Computed values

orthorhombic antimony(III) selenide (#62), Ru_Sb center, 4c Wyckoff site, 5 Se neighbors, mean distance 2.84 Å by HSE06 (remark: this charge state isn't settled) -> shortest Ru–Se separation, defect charge -1 2.38 angstrom, Δr(Ru) from the lattice site, q = -1 0.26 angstrom, shortest Ru–Se separation, defect charge -2 2.44 angstrom, Δr(Ru) from the lattice site, q = -2 0.38 angstrom